First-principles data

## rhombohedral ordered Cd0.4Zn0.6S0.8Se0.2 (#160), arsenic substituting for sulfur (site 1 of 4), 25% As-doped
PBEsol results
remark: doubtful
total spin moment ms of the cell: 0.184 Bohr magnetons
maximum spin magnetic moment on a single atom: 0.074 Bohr magnetons

## orthorhombic Hf-Ta compound HfTa3 (#65), (010) surface plane, 9.5 Å slab
LDA results
remark: doubtful: it includes the strain energy of another functional's geometry
surface energy σ: 2.32 J/m²

## ordered In0.5Ga0.5Se0.5Te0.5, neutral missing tellurium atom in a sheet, 36-atom supercell, referenced to the pure elements
PBEsol results
E_f: 0.77 eV

## ZrTi2 (P-6m2)
r2SCAN results
lattice parameter along the a axis: 4.733 Å
c-axis lattice parameter: 2.929 Å
density: 5.464 g/cm3
average distance from each atom to its closest neighbor: 2.798 Å
mean interatomic distance between titanium and its 11 nearest neighbouring atoms: 3.019 Å

## orthorhombic Co2Si, (001) surface plane, 13.9 Å slab
PBEsol results
surface energy σ: 2.65 J/m²

## monoclinic Mg-Ni compound Mg4Ni3 (#12)
AM05 results
mean density of states in a window of roughly ±0.2 eV centred on EF: 0.635 states/eV per atom

## monoclinic Cu2GeS3 (#9), (010) surface plane, 5.7 Å slab
r2SCAN+D3(BJ)-ATM results
ionization potential (IP): 5.32 eV

## wurtzite HgTe, (10-10) surface plane, 16.0 Å slab
SevenNet-l3i5 (machine-learned potential) results
surface energy σ: 0.07 J/m²